Simulation summary

A C atom (in C6H16NSi; bonded to 2 H, N and C; one of 2 alike) of the adsorbed product of the step O-H* + SiMe3(NEt2) → O-SiMe2(NEt2)* + CH4 on silanol-terminated SiO$_{2}$ (α-cristobalite, (101) face) with 4.9 single ≡Si–OH sites per nm² (coverage 0.61 per nm²) was studied in PBEsol ΔSCF on r2SCAN+rVV10 geometries (remark: not checked against measurements; the product may have lower forms), where its core-level C 1s binding-energy shift (relative to C bonded to 2 H, N and C in gaseous SiMe3(NEt2)) equals -0.03 eV.